An O atom (bonded to 1 Ga and 2 Zn; to 1 Ga and 3 Zn without the defect; 2.74 Å from the defect) at an O vacancy (charge 0; the missing O was bonded to 1 Ga and 2 Zn; nearest metals Ga at 1.6 Å, Zn at 1.6 Å, Zn at 2.8 Å, Zn at 3.0 Å and Zn at 3.3 Å) in a-InGaZnO (In:Ga:Zn = 2:1:1) was studied in DFT (r2SCAN) (remark: not checked against measurements; a learned potential made the glass; with the core hole its sign may differ), where its O 1s binding energy shift without final-state effects, relative to the O average in the defect-free film equals -0.10 eV and its ΔEB(O 1s, initial state) with respect to the same site in the defect-free cell equals 0.02 eV.
Within rev-vdW-DF2//r²SCAN+rVV10, HCl adsorbate on NH2/NH-terminated β-Si3N4(0001) (6.0 NH2 nm⁻², 6.0 NH nm⁻²) (coverage 0.67 per nm², reacted: split into Cl (unbound) and H (on N), 1 Cl-H bond opened) (remark: not checked against measurements; other products may be lower) is found to have a reactive adsorption energy from the gas (negative if exothermic) of -0.95 eV.
Within scalar-relativistic CCSD(T), an isolated pair of neutral Zn and Hg atoms (lowest electronic state found, spin-unrestricted) (remark: unlike r2SCAN's) is found to have a net unpaired electron count at an internuclear distance of 1.3 Å of 0.00.
Within transition-state theory on r²SCAN+rVV10, TiCl4 adsorbed on a full inhibitor layer of bis(dimethylamino)dimethylsilane (bound by SiMe2(NMe2)2 + H* → SiC4H12N* + C2H7N; 2.0 per nm²) on amorphous TiO2 with 4.1 OH per nm² (1.46 nm² cell) (remark: not checked against measurements; one patch of a glass that a learned potential made; with estimated vibrations) is found to have an activation energy for molecular desorption from the Arrhenius equation at 250 °C of 0.47 eV, a log10 of the prefactor of molecular desorption in s⁻¹ at 250 °C of 16.2, a log10 of the first-order rate constant for molecular desorption in s⁻¹ at 150 °C of 10.6, a log10 of the first-order rate constant for molecular desorption in s⁻¹ at 250 °C of 11.7 and a log10 of the first-order rate constant for molecular desorption in s⁻¹ at 350 °C of 12.4.
Within r²SCAN+rVV10, the reaction RuO4 → RuO3* + O* at a full inhibitor layer of butylamine (bound by BuNH2 → C4H10N* + ½ H2; 6.1 per nm²) on clean copper (111) surface (surface cell area 1.48 nm²) (remark: not checked against measurements; from a constrained structure, not a true saddle; the top may be a constrained point on the way into the layer) is found to have a TS energy relative to separated reactants of 0.40 eV and a ΔE‡ shift of the TS level by the inhibitor (inhibited − uninhibited, best site on each) of 3.21 eV.
Within r²SCAN+rVV10, a single Al adatom on a 1-ML pseudomorphic Al film on Ru(0001) (remark: the added element's arrangement is assumed) is found to have a shortest interatomic distance to Al at the equilibrium adsorption site (lowest in energy) of 2.70 Å, a Δz from the clean surface's topmost atom, at the most stable binding site of 2.20 Å and a size of the adatom's Hirshfeld spin moment at its lowest-energy binding site of 0.00 μ_B.
a doubly H-occupied O vacancy in amorphous In2O3 was studied in HISS (remark: a learned potential made the glass; not checked against measurements), where its std. dev. of ΔEr per H over sites, vacancy filled from H2 gas, charge 0 when empty and 0 when filled, Fermi level at the conduction band minimum equals 0.16 eV and its std. dev. of ΔEr per H over sites, vacancy filled from H2 gas, charge +2 when empty and 0 when filled, Fermi level at the conduction band minimum equals 0.21 eV.
Within ωB97M-V//ωB97X-D3(BJ), the gas-phase ion-pair formation e⁻ + CoMe(CO)2 → Co(CO)2⁺ + CH3⁻ + e⁻ (remark: not checked against measurements) is found to have a thermodynamic threshold (T = 0 K) of 8.56 eV.
Within LAK ΔSCF on r²SCAN geometries, an O atom (neighbours Ga at 2.05 Å (which has 6 O), In at 2.11 Å (6 O), In at 2.15 Å (3 O), In at 2.25 Å (5 O); 2.14 Å from the defect) at an O vacancy (charge 0; the missing O was bonded to 3 In and 1 Ga; nearest metals In at 1.7 Å, In at 2.2 Å, Ga at 2.2 Å, In at 2.3 Å and Ga at 3.5 Å) in amorphous InGaZnO4 (remark: not checked against measurements; a learned potential made the glass; it may ionize in a larger cell) is found to have a core-electron binding energy shift ΔCEBE of O 1s from the O mean in the defect-free film of -0.45 eV.
Within HSE06 + transition-state theory with a kT/h prefactor, an O vacancy near the interface of amorphous HfO2 on amorphous In3GaZn2O8 (2.0 Å into the amorphous In3GaZn2O8 from interface 2, total charge +2, reaction: H in the O vacancy + H on a nearby anion → the vacancy + H2) (remark: one path at one site in one model; not checked against measurements) is found to have a decadic logarithm of the forward rate constant in 1/s, corrected for zero-point energy, at 125 °C of -2.7, a decadic logarithm of the forward rate constant in 1/s, corrected for zero-point energy, at 400 °C of 3.9, a log10(k_reverse [s⁻¹]) at 125 °C, incl. ZPE of 11.0 and a log10(k_reverse [s⁻¹]) at 400 °C, incl. ZPE of 12.0.
Si–Si bond scission in SiH2(SiH3)-SiH3 (Si cluster model) by aqueous F⁻ in the presence of NH4⁺ (3 extra explicit H2O, [preassociated etchant] = 1 M, associative mechanism) was studied in ωB97M-V/C-PCM//B3LYP-D4 (remark: this method missed its lab check), where its Gibbs free energy of activation ΔG‡ at 25 °C for the greatest climb from the reactants or any previously reached minimum equals 104.4 kJ/mol and its log10 k (Eyring, per bond, k in s⁻¹, 25 °C, 1 M preassociated etchant) equals -5.5.
A freestanding [110]-oriented nanowire, 1.2 nm in diameter, of AlRh [No. 221] (36 atoms/cell, cell formula Al18Rh18) was studied in DFT (r2SCAN), where its mean change in bond length after relaxation, relative to the as-cut structure equals -1.2 % and its maximum transverse internuclear separation d_max in the wire equals 10.9 Å.
Within scalar-relativistic r²SCAN, a neutral Cr atom interacting with a neutral Y atom in vacuum (lowest-lying state found, taken as positive with the positive pole at Y) is found to have a dipole moment at R = 0.6 Å of -3.39 D, a dipole moment at R = 0.7 Å of -3.71 D, a dipole moment at R = 0.8 Å of 0.35 D, a dipole moment at R = 0.9 Å of 0.40 D, a dipole moment at R = 1 Å of 0.14 D and a dipole moment at R = 1.1 Å of 0.04 D.
a 3-layer stack of BN in Ab Bc Ca stacking (atomic planes listed from the bottom, A/B/C for anions and a/b/c for cations) was studied in DFT (LDA) (remark: not checked against measurements; the LDA lacks long-range dispersion), where its interlayer binding energy per interface equals 10.30 meV/Å².
Within DFT (r2SCAN), an O atom (bonded to 3 Ga at 1.85 to 1.99 Å) in amorphous Ga-Zn oxide (Ga:Zn = 5:1) (defect-free, quenched sample 2) (remark: such values missed their lab check; a learned potential made the glass) is found to have a ¹⁷O NMR quadrupolar coupling parameter C_Q of 5.19 MHz and an asymmetry ηQ of the quadrupole coupling tensor of 0.72.
Within HSE06-D3(BJ)//r²SCAN+rVV10, the ligand transfer F* + Hhfac → hfac* + HF, which hands hfac to a top Hf atom (originally bonded to 6 F) on amorphous HfF4 (1.39 nm² supercell) (remark: r2SCAN+rVV10 missed its lab check on barriers; a lower path may exist; one site of one small amorphous model; the saddle may be that of another motion) is found to have an energy barrier from the adsorbed state of 1.46 eV, a TS energy relative to separated reactants of 0.19 eV and an energy barrier of the back reaction from the adsorbed products of 0.02 eV.
electron-impact cracking of WF5(NCO) gas to WF5⁺ + NCO + 2e⁻ was studied in r²SCAN-D4//ωB97X-D3(BJ) (remark: not checked against measurements), where its thermodynamic threshold (T = 0 K) equals 12.75 eV.
Within DFT (r2SCAN), a freestanding 2.92-nm-thick (110)-oriented thin film of W [No. 229] (13-monolayer film, J ∥ [001], 300 K) (remark: not checked against measurements) is found to have a ballistic conductance per unit width G/W of 36.7 G₀/nm, a ballistic conductance per unit area of 0.975 ×10¹⁵ S/m², an area-normalized ballistic conductance relative to bulk of 1.11 and a ratio of electrical conductivity to that of the bulk for a common constant relaxation time of 0.985.
Within HSE06 on r²SCAN geometries, an O atom (bonded to 1 In and 2 Ga at 1.87 to 2.24 Å) in amorphous InGaO_x (In/Ga = 1/1) (melt-quench model no. 3, without defects) (remark: such values missed their lab check; a learned potential made the glass) is found to have a ¹⁷O NMR quadrupolar coupling parameter C_Q of 5.82 MHz.
Within optB88-vdW//rev-vdW-DF2, the reaction Mo(N(CH3)2)3N* → Mo(N(CH3)2)2N* + N(CH3)2* on Mo/N-terminated β-Mo2N(001) (remark: the same calculation in rev-vdW-DF2 missed its lab check) is found to have an activation energy (Ea) relative to the adsorbed reactant state of 0.64 eV.
Within DFT (r2SCAN), Hf_i in wurtzite ZnO [No. 186] (in the most stable geometry along its diffusion pathway) (remark: not checked against measurements) is found to have a lowest of the three principal elastic dipole components, charge +4, Fermi level pinned to the VBM (positive = lattice dilation) of 22.5 eV, a middle eigenvalue of the elastic dipole tensor, charge state +4, EF at the valence band maximum (positive for lattice expansion) of 31.7 eV and a largest principal value of the elastic dipole tensor in charge state +4 with the Fermi level at the VBM (positive for lattice expansion) of 33.9 eV.
Within RPBE on rescaled r²SCAN geometries, a free-standing 1.82 nm thick (110) film of NiAl [Pm-3m] (9 atomic layers, with 8.6 H atoms/nm² adsorbed in an ordered layer on the top face, 300 K, current along [1-10]) (remark: not checked against measurements) is found to have a ballistic conductance per unit width G/W of 16.7 G₀/nm, a ballistic conductance per unit area of 0.696 ×10¹⁵ S/m², an area-normalized ballistic conductance relative to bulk of 0.698, a ratio of electrical conductivity to that of the bulk for a common constant relaxation time of 0.562 and a ballistic conductance ratio G/G_clean (same crystallographic direction) of 0.781.
polar orthorhombic (Pca21) ZrO2 with N on 3.12% of the anion sites and compensating vacancies on 1.56% of the O sites (fully relaxed Zr32O61N2 supercell) was studied in DFT-PBEsol, where its mean static dielectric constant at fixed strain equals 26.3, its ε11^S (static, a = long axis) equals 22.8, its constant-strain static dielectric constant, b-axis component equals 27.9 and its static dielectric tensor component ε33 at fixed strain, with 3 along the polar axis c equals 28.1.
the polar Pca2₁ phase of Hf0.5Zr0.5O2 with 6.25 cat.% La and compensating vacancies on 1.56% of O sites (-3% biaxial strain relative to the polar phase's (001) plane, lowest-energy orientation for this phase, one Hf15Zr15La2O63 SQS cell) was studied in r²SCAN+rVV10 (remark: not checked against measurements), where its shortest axis of the pseudocubic unit cell equals 4.914 Å, its bpc (apc ≤ bpc ≤ cpc) equals 5.123 Å and its longest pseudocubic lattice constant equals 5.340 Å.
the gas-phase reaction Zr(N(CH3)2)4 → ZrH(N(CH3)2)3 + CH3NCH2 was studied in r²SCAN+rVV10//PBE0-D3(BJ) (remark: the same calculation in ωB97M-V missed its lab check on main-group barriers; the saddle lies below the separated products), where its activation enthalpy of an individual reaction step at 298 K equals 165.7 kJ/mol.
the polar Pca2₁ phase of HfO2 with 6.25 cat.% Y and compensating vacancies on 1.56% of O sites ((111) thin film under +3% epitaxial strain, equal biaxial, one Hf30Y2O63 SQS supercell, single-domain, Cartesian 1 along the longest lattice vector of the polar cell, 3 along +P with fluorite as the zero of polarization) was studied in r²SCAN+rVV10 (remark: not checked against measurements), where its C11 equals 213 GPa, its C22 equals 353 GPa, its C33 equals 356 GPa, its C23 equals 93 GPa, its C13 equals 39 GPa and its C12 equals 62 GPa.
F_i–H_i in α-quartz SiO2 [No. 154] (total spin moment of 1 μB in the +1 charge state and 0 μB in the 0 charge state, with a metastable structure in the 0 charge state) was studied in DD-r²SCAN + one-dimensional multiphonon theory with HSE06 coupling (remark: from an extrapolated curve; such values missed their lab check badly, and real capture can be far faster), where its hole capture cross-section σp at 300 K via direct multiphonon emission, defect charge q = 0 before capture equals 5e-15 cm².
Within HSE06 ΔSCF on r²SCAN+rVV10 geometries, a C atom (in C4H10Ga; bonded to 3 H and C; C-C 1.54 Å) of reacted GaEt3 (split into C4H10Ga (on Al and O) and C2H5 (on Al)) on bare α-Al2O3(0001) (coverage 0.73 per nm²) (remark: not checked against measurements; other products may be lower) is found to have a C 1s BE shift from TEGa vapor (reference atom: C bonded to 3 H and C) of -0.32 eV.
Within rev-vdW-DF2//r²SCAN+rVV10, the etch reaction YF3(s) + 3 CH4(g) → Y(CH3)3(g) + 3 HF(g) of bulk solid YF3 [Pnma] (remark: only r2SCAN+rVV10 has a lab check's verdict) is found to have a net reaction energy per atom removed of 12.24 eV.
the gas-phase reaction GeH3(OH) → GeH3 + OH was studied in a collision-limit estimate on ωB97M(2)//PBE0-D3(BJ) (remark: not checked against measurements), where its log₁₀ of the upper-bound high-pressure-limit rate coefficient in s⁻¹ at 200 °C equals -29.0, its log₁₀ of the upper-bound high-pressure-limit rate coefficient in s⁻¹ at 300 °C equals -20.9 and its log₁₀ of the upper-bound high-pressure-limit rate coefficient in s⁻¹ at 400 °C equals -15.3.
Within r²SCAN on r²SCAN+rVV10 geometries, a free-standing ZrO2 slab (parent phase: monoclinic P21/c, orientation: (-111), cation layers: 2) (H2O uptake: 4 per 44 Å² per face) (remark: not checked against measurements) is found to have a ΔE vs. bulk m-phase (P21/c) and free H2O at 0 K of -286.3 meV per cation.
Within transition-state theory on r²SCAN+rVV10, the reaction Si-O + H2O → Si-OH + H-O of one molecule with one Si-O bond in amorphous ZrSiO4 (at one 1.64 Å bond picked as typical, with the attacked Si bonded to 4 O, and the leaving O to 1 Si and 2 Zr at angles of 113° and 132° to the bond) (remark: not checked against measurements; a learned potential made the glass; other bonds change too; may be several orders of magnitude too high; the search is unsure in glasses with a metal; the highest of 3 saddles; the H passes by way of another atom; a higher saddle may lie on the way; no tunnelling or back reaction) is found to have a decadic logarithm of the rate in s⁻¹, normalised per bond, with the dissolved molecules in equilibrium with 1 bar of gas at 25 °C of -21.2.